r2SCAN + Landauer transport gives interstitial N at the (10 -6 -4 1)/(8 -6 -2 -9) asymmetric grain boundary (70°) of hcp Ru (stability rank 118 (of 130 sites, from the most stable down) by ML interatomic potential, 0.99 solute atoms per nm² of area) (remark: this method missed its lab check on pure metals' clean boundaries) an added area-specific resistance vs. the undoped boundary of 0.071 fΩ m², a Sharvin-corrected specific resistance of 0.831 fΩ m², an average probability that an electron coming from the (10 -6 -4 1) grain is reflected of 54.0 %, an average probability that an electron coming from the (8 -6 -2 -9) grain is reflected of 59.5 % and a Landauer G/A of 0.6828 ×10¹⁵ S/m².